DFT results

Within B3LYP-D4/C-PCM, the fifth transition state in the aqueous cleavage of the Ge-N bond of GeF3-NH2 (a cluster model of the oxidised surface of a nitride of Ge) by H2O2 (keeping its O-O bond) (3 further explicit waters, etchant at 1 mol/L, associative path; at this point: Ge-N breaks and H transfer) is found to have a germanium–nitrogen separation along the bond to the leaving group of 2.818 Å and an unsigned wavenumber of the imaginary mode of 157 1/cm.

Within PBEsol ΔSCF on r2SCAN geometries, cadmium substituting for indium neighboring nitrogen substituting for phosphorus (CdIn–NP) in In1 P1 (charge -1, atom: N with 3 In at 2.20 to 2.21 Å and 1 Cd at 2.30 Å, part of the defect) (remark: such values missed their lab check; one k-point can split like atoms by about 0.3 eV) is found to have a N 1s binding energy minus that of nitrogen substituting for phosphorus in charge state 0 of -0.49 eV.

Within r2SCAN with a full core hole, an O atom (of a hydroxyl; neighbours Ga at 2.03 Å (which has 5 O), In at 2.08 Å (4 O); H at 0.981 Å; 0.98 Å from the defect) at interstitial H (charge +1; as a hydroxyl; nearest metals Ga at 2.4 Å, In at 2.7 Å, Ga at 2.8 Å, Zn at 2.9 Å and In at 3.5 Å) in a-InGaZnO4 at a low density of 5.53 g/cm³ (broadened by 1 eV, energy scale aligned to the experimental peak of ZnO) (remark: such values missed their lab check; a learned potential made the glass) is found to have an onset energy of the oxygen K-edge NEXAFS spectrum at the 0.25 Mb level of 532.38 eV, a center of gravity of the O K-edge absorption from 528 to 548 eV of 539.24 eV, a 1st peak energy in O K-XANES (of 3 peaks) of 532.7 eV, an O K-edge photoabsorption peak location (no. 2 of 3) of 536.6 eV and a position of the 3rd of 3 oxygen K-edge X-ray absorption peaks of 546.1 eV.

Within DFT-r2SCAN, an ordered alloy with P on 1 of 16 W sites in W (Im-3m) (neutral W15P cell of symmetry Pm-3m, in tension along [100], other stresses relaxed) is found to have a true tensile stress at 13.9% strain of 25.8 GPa, a true tensile stress at 15% strain of 25.7 GPa, a true tensile stress at 16.2% strain of 24.9 GPa and a true tensile stress at 17.5% strain of 23.9 GPa.

a shorted capacitor of polar (Pca21) Hf0.5Zr0.5O2 (001) between W(110) electrodes (8 cation planes thick, ordered alloy, bcc W strained to fit the film, abrupt single-domain model, polarization counted from cubic fluorite, with Ta in place of the metal of the electrode's first plane at its top interface, polarized away from the top interface) was studied in r2SCAN+rVV10 (remark: not checked against measurements), where its out-of-plane internal field E_int in the film (positive if parallel to the polarization) equals 3.8 MV/cm.

Within r2SCAN+rVV10//rev-vdW-DF2, the reaction Ir(EtCp)(chd)* + O* → Ir(cyclo[C(CHCH3)CHCHCHCH])(chd)* + OH* on Ir(111) precovered with 7.4 O per nm² (1.61 nm² cell, chd: 1,3-cyclohexadiene) (remark: the same calculation in rev-vdW-DF2 missed its lab check on clean surfaces' barriers; includes a transfer of charge that depends on the cell, and is probably overstated; an adsorbed state may be short-lived) is found to have an E_TS − E_IS, with the reactants adsorbed separately as the initial state of 1.06 eV.

W_Ga + F near the interface of amorphous HfO2 on amorphous InGaZnO4 (z = 6.1 Å into amorphous InGaZnO4, with z = 0 at interface 1) was studied in DFT-HSE06 (remark: one site in one model; includes a wider rearrangement of the stack; an unsure charge correction; not checked against measurements), where its reaction energy of passivation with F2 as the atomic reservoir, E_F at midgap of amorphous InGaZnO4 (negative if exothermic) equals -1.41 eV and its defect passivation energy using HF precursor, 1/2 H2 released, mid-gap Fermi level of amorphous InGaZnO4 (negative = energy released) equals 1.49 eV.

Within r2SCAN+rVV10 on r2SCAN geometries, cleavage through a sheet of Ga on Ru sites in the (0001) plane of Ru (P63/mmc) (1 Ga per 4 primitive in-plane unit cells (planar density 3.95 × 10¹⁴ cm⁻²), electrically neutral cell, fracture plane between layers initially 2.13 Å apart) (remark: not checked against measurements; r2SCAN probably overstates the clean faces' magnetism) is found to have a change in unrelaxed cleavage energy per Ga atom with respect to the pristine crystal of -1.49 eV, a maximum traction under rigid separation (estimated at the r2SCAN peak-traction opening) of 36.4 GPa and a relative change in cohesive strength vs. the pure crystal (estimated at the r2SCAN peak-stress separation) of -13.4 %.

Within DD-r2SCAN + one-dimensional multiphonon theory with HSE06 coupling, substitutional gold neighboring an interstitial manganese atom (Au(Si)–Mn(i)) in Si (total spin moment of 3 μB in the +1 charge state and 4 μB in the 0 charge state) (remark: may be a broken-symmetry spin state; from an extrapolated curve; other routes probably dominate; such values missed their lab check badly, and real capture can be far faster) is found to have a σ_p (direct multiphonon, 300 K, q = 0) of 7.5e-19 cm².

Within PBEsol ΔSCF on HSE06 geometries, a Si atom (bonded to 4 O at 1.57 to 1.70 Å; 3.5 Å from the defect's centre; 0.9 Å into the amorphous Hf0.5Zr0.5O2 from the SiO2/Hf0.5Zr0.5O2 interface nearest the channel's lower face) at an O vacancy (charge +2; 2.3 Å into the amorphous SiO2 from the SiO2/Hf0.5Zr0.5O2 interface nearest the channel's lower face) in a stack of film of Hf0.5Zr0.5O2 on SiO2-covered Si(001) (remark: atoms' shifts narrowly missed their lab check; one small model of the interface; includes a wider rearrangement of the stack; atoms move off their sites; a final state kept from drawing electrons into an empty level; the frozen core made Si's shifts 12% too large in test molecules) is found to have a XPS binding-energy shift of Si 2p from the same atom's defect-free value of -0.29 eV, an initial-state Si 2p binding energy shift relative to the same atom in the defect-free structure of -0.20 eV and a final-state contribution to the Si 2p core-level shift relative to the same atom without the defect of -0.09 eV.

Within transition-state theory on HSE06-D3(BJ)//r2SCAN+rVV10, the reaction O-SiH2I* + OH → O-SiHI* + H2O (hydrogen abstraction by a radical; following O-H* + SiH2I2 → O-SiH2I* + HI; the grafted Si is bonded to one O of the surface) on OH-terminated α-cristobalite SiO2(101) with 4.9 OH nm⁻² as single silanols (in-plane supercell area of 1.63 nm²) (remark: not checked against measurements; a lower path may exist; depends by tenths of an eV on whether the radical is hydrogen-bonded; depends on whether the radical takes a hydrogen bond; the saddle may be that of another motion) is found to have a log10 of the number of barrier crossings per second per free site from the gas at 1 Torr and 200 °C of 5.1, a log10 of the number of barrier crossings per second per free site from the gas at 1 Torr and 300 °C of 4.9, a log10 of the number of barrier crossings per second per free site from the gas at 1 Torr and 400 °C of 4.8, a log10(k/s⁻¹) from the adsorbed state at 100 °C of 11.1, a log10(k/s⁻¹) from the adsorbed state at 200 °C of 11.6 and a log10(k/s⁻¹) from the adsorbed state at 300 °C of 11.9.

An N atom (in C2H6N; bonded to 2 C, and to 2 Mo of the surface; one of 2 alike) of the adsorbed product of the step Ti(NMe2)3* → Ti(NMe2)2* + NMe2* (earlier: Ti(NMe2)4 dissociates at its bond to NMe2) on clean Mo(110) surface (adsorbate coverage of 0.89 per nm²) was studied in r2SCAN+rVV10 (remark: the product may have lower forms), where its shortest N-C bond distance equals 1.46 Å, its d_max(N–C) equals 1.47 Å, its shortest N(adsorbate)–Mo(surface) bond length equals 2.18 Å, its length of the longest bond from nitrogen to surface molybdenum equals 2.25 Å and its z − z(top heavy atom of the adsorbate-free surface) equals 1.9 Å.

Within PW6B95-D3(BJ)//ωB97X-D3(BJ), the gas-phase oxidative addition of HBr to Ru(CO)3 to form RuHBr(CO)3 (remark: the same calculation in ωB97M-V missed its lab check on transition metals' reaction enthalpies) is found to have a reaction enthalpy ΔH_r (298 K) of -218.1 kJ mol⁻¹.

Mg on Zr's site next to N on O's site in monoclinic ZrO2 (P21/c) (in its lowest form at each charge) was studied in DFT-HSE06 (remark: a charge isn't stable at this strain; not checked against measurements), where its formation enthalpy change of the defect in charge state +1 with -2% equibiaxial strain in the (001) plane, Fermi energy at the valence-band edge equals 154 meV.

An In atom (bonded to 5 O at 2.03 to 2.28 Å) in amorphous In-Ga-O with In:Ga = 1:5 (defect-free, melt-quenched sample 7) was studied in r2SCAN with semicore states (remark: such values missed their lab check, which had only other elements; a learned potential made the glass; the sign means little, as η is near 1), where its C_Q (e²qQ/h) of ¹¹⁵In equals 320 MHz.

Fd-3m Si with [Se_Si] = 1.5×10²¹ cm⁻³ (3.12% of lattice sites) (without spin-orbit coupling, periodic arrangement of neutral dopant atoms, undoped bulk r2SCAN cell dimensions) was studied in HSE06 on r2SCAN geometries (remark: not checked against measurements), where its calculated host E_g without dopants equals 1.142 eV.

Within RPBE//r2SCAN+rVV10, the reaction Cd* + 2 F* + 2 H(Me2amd)(g) → Cd vacancy + Cd(Me2amd)2(g) + 2 HF(g) (Me2amd = N,N'-dimethylacetamidinate) at a top Cd atom (originally bonded to 7 F) on CdF2(111) (surface area of 1.50 nm² per cell) (remark: r2SCAN+rVV10 missed its lab check on which materials etch) is found to have a total reaction energy per atom removed of 2.70 eV.

Within ωB97M-V//r2SCAN+rVV10, the ligand transfer F* + AlCl(CH3)2 → Cl* + AlF(CH3)2, which hands Cl to a top Al atom (originally bonded to 5 F) on α-AlF3(01-12) at its fivefold site (1.92 nm² cell) (remark: r2SCAN+rVV10 missed its lab check on barriers; a lower path may exist; no saddle was found; the ligand ends on another atom) is found to have a barrier height measured from the adsorbed state of 2.27 eV.

An O atom (bonded to 1 Ga and 2 Zn; to 1 Ga and 3 Zn without the defect; 3.18 Å from the defect) at interstitial H (charge -1; as a hydroxyl; nearest metals Ga at 2.4 Å, Zn at 2.4 Å, In at 2.7 Å, Ga at 3.0 Å and Ga at 3.0 Å) in amorphous InGaZnO_x (In/Ga/Zn molar ratio 1/3/2) was studied in LAK on r2SCAN geometries (remark: such values missed their lab check; a learned potential made the glass; metals trap two of the electrons, and in HSE06 such forms are almost never as stable as charge +1), where its oxygen-17 quadrupolar coupling C_Q equals 3.58 MHz.

perovskite BaZrO3 with 2 Er substituting for Zr and 1 O vacancy per 8 formula units (lowest-energy configuration found, zero stress, Pmm2, pseudocubic axes a ≤ b ≤ c) was studied in r2SCAN+rVV10 (remark: not checked against measurements), where its a equals 4.194 Å, its b lattice parameter equals 4.221 Å, its c-axis length equals 4.234 Å, its V_cell/Z equals 74.96 Å³ and its average inter-octahedral bond angle at the shared anions equals 170.8 degrees.

Within DFT-r2SCAN, O on As's site next to O on As's site in zinc-blende AlAs (F-43m) (charge +2, atom: As with 4 Al at 2.45 to 2.58 Å, 3.8 Å from the defect) is found to have a ground-state Bader charge of As of -1.95 e and an As Bader charge variation ΔQ with respect to the perfect lattice of 0.04 e.

Within RPBE//rev-vdW-DF2, CH2CHCH2-precovered (6.3 nm⁻²), Si-terminated CoSi2(111) with adsorbed SiH2I (in-plane cell area 1.12 nm²) (remark: the same calculation in rev-vdW-DF2 missed its lab check on clean surfaces; the surface itself rearranges; the layer rearranges into a higher form than its reference, and a lower one may exist; the search may have missed a lower arrangement of the layer) is found to have a ΔE_form with SiH4, HI and H2 gases as the energy reference of 1.67 eV and an adsorption energy difference from the bare surface (positive if weaker) of 2.75 eV.

Within LAK on r2SCAN geometries, an O atom (bonded to 4 In at 2.10 to 2.45 Å) in In2O3 (amorphous) (defect-free, melt-quenched sample 5) (remark: such values missed their lab check; a learned potential made the glass) is found to have an oxygen-17 quadrupolar coupling C_Q of -3.30 MHz.

Within r2SCAN on HSE06 geometries, W on Hf's site in HfZrO4 (Pc) (polar orthorhombic phase, Hf and Zr in alternate (001) planes, charge +1, spin 1/2, about C1 symmetry, nucleus: Zr with 7 O at 2.03 to 2.28 Å, 3.49 Å from the atom with the most spin) (remark: not checked against measurements) is found to have a quadrupole interaction constant eQV_zz/h for zirconium-91 of 23.4 MHz.

sulfur-substituted ZnO in the wurtzite structure at an anion-site concentration of 2.08% (zero stress, Zn48O47S supercell, homogeneous polarization switching via the layered hexagonal phase) was studied in r2SCAN+rVV10, where its mean displacement of the anion sublattice relative to the cation sublattice equals 1.258 Å and its effective charge of an anion over its travel equals -1.99 e.

The reaction Ga(CH3)* + Cl* + CH4(g) → Ga(CH3)2* + HCl(g) at a top Ga atom (originally bonded to 3 N and 2 Cl) on GaN(0001):Cl (3 Cl per 4 top Ga) (surface area of 1.05 nm² per cell) was studied in RPBE//r2SCAN+rVV10 (remark: not checked against measurements; a state may be metastable; the polar slab has an unscreened field), where its ΔE of ligand uptake equals 3.13 eV.

Within r2SCAN+rVV10, the etch step COF2(g) → COF (on 1 As) + F (on 1 Ga) (COF2 breaking its C-F bond) on bare GaAs(110) (1.35 nm² cell) is found to have a zero-point energy correction to the adsorption energy prior to reaction of 0.02 eV and a ZPE correction to the reaction energy (separated reactants → product) of -0.02 eV.

adsorbed WCl5 on fluorinated bixbyite-phase Y2O3(111) with a bridging F density of 3.1 nm⁻² (molecular adsorbate, areal density 0.52 nm⁻²) was studied in r2SCAN+rVV10, where its shortest adsorbate–surface Cl–Y distance equals 2.75 Å, its shortest adsorbate–surface W–O distance equals 1.84 Å and its largest W-Cl bond length change upon adsorption equals 0.340 Å.

A free-standing 1.12 nm thick (101) film of Al2 Cu1 (I4/mcm) (18 atomic layers, Al termination top and bottom, bulk-truncated d_12(Al–Cu) = 0.34 Å, ordered H adatoms (4.3 nm⁻²) on the top face only, 300 K, I ∥ [010]) was studied in PBEsol on rescaled r2SCAN geometries (remark: not checked against measurements; for the clean film: partly reconstructed from the ideal cut), where its ballistic conductance relative to the clean film along the same crystal direction equals 0.850.

A Cl atom (bonded to Hf) of intact adsorbed HfCl4 on clean α-Al2O3(1-102) (adsorbate coverage of 0.82 per nm²) was studied in HSE06 ΔSCF on r2SCAN+rVV10 geometries (remark: not checked against measurements), where its Cl 2p3/2 BE shift (reference: Cl attached to Hf in HfCl4 vapor) equals -2.70 eV.

N migration toward the Sc-terminated (010) face of ScSi from below (axes c < a < b, the most weakly bound atom of an adsorbed layer of 5.2 N atoms/nm² (3 per cell), with the others left on the surface, from its most stable site up to 2.15 Å deep to that on the surface) was studied in rev-vdW-DF2 (remark: not checked against measurements; a lower route may have been missed; not the effective barrier, as the route passes a lower minimum that would trap the atom), where its transition-state energy relative to the initial state, excluding zero-point energy equals 0.07 eV.

The band of the symmetric Hf-F stretch of F bonded to two Hf (mixed with the Hf-F stretch of F bonded to Hf and Mo; one mode per cell) at the reacting site after the step MoF6 → MoF5* + F* on bare monoclinic HfO2(-111) (1.3 nm² cell) was studied in DFT-PBEsol (remark: not checked against measurements; other bonds also changed, which the equation doesn't show; the product may have lower forms; less sure, as it couples to atoms that were held), where its per-cell infrared absorption intensity for light polarized normal to the surface equals 14 km/mol.